First-principles data

## monoclinic Ba₄Te₃F₂ in C2/m
r2SCAN+rVV10 results
hole mass (at 12° from the normal to the bc plane): 0.40 m_e
hole mass (along b): 1.5 m_e
hole mass (at 12° from c): 8.6 m_e